Simulation summary

r2SCAN with independent particles and HSE06's gap, at long wavelengths predicts that Sr3Sn2GeTe6 [Pm] (gap: HSE06, wavelength: 589, thickness: 500) has a long-wave refractive index by independent particles of 3.56 and a long-wave birefringence by independent particles of 0.462.
PBEsol with independent particles and HSE06's gap, at long wavelengths predicts that Cs2VOF5 [I4mm] (gap: HSE06, wavelength: 589, thickness: 500) has a long-wave refractive index by independent particles of 1.63 and a long-wave birefringence by independent particles of 0.117.
r2SCAN with independent particles and HSE06's gap, at long wavelengths predicts that ReAlSi (rhenium aluminum silicide) [P4/nmm] (gap: HSE06, wavelength: 589, thickness: 500) has a long-wave refractive index by independent particles of 3.95 and a long-wave birefringence by independent particles of 0.237.
r2SCAN with independent particles and HSE06's gap, at long wavelengths gives BaSn2Te2S [Imm2] (gap: HSE06, wavelength: 589, thickness: 500) a long-wave refractive index by independent particles of 4.09 and a long-wave birefringence by independent particles of 0.823.
r2SCAN+rVV10 with independent particles and HSE06's gap, at long wavelengths gives LuAuO2 (lutetium gold oxide) [R-3m] (gap: HSE06, wavelength: 589, thickness: 500) a long-wave refractive index by independent particles of 2.33 and a long-wave birefringence by independent particles of 0.175.
r2SCAN+rVV10 with independent particles and G0W0's gap, at long wavelengths gives TeBr2Cl2 [P2/c] (gap: G0W0, wavelength: 589, thickness: 500) a long-wave refractive index by independent particles of 2.19 and a long-wave birefringence by independent particles of 0.236.
r2SCAN with independent particles and HSE06's gap, at long wavelengths predicts that BaTeS2 [P-42_1m] (gap: HSE06, wavelength: 589, thickness: 500) has a long-wave refractive index by independent particles of 2.73 and a long-wave birefringence by independent particles of 0.004.
r2SCAN+rVV10 with independent particles and HSE06's gap, at long wavelengths predicts that RbLiPb2Te3 (rubidium lithium lead telluride) [R3m] (gap: HSE06, wavelength: 589, thickness: 500) has a long-wave refractive index by independent particles of 3.20 and a long-wave birefringence by independent particles of 0.223.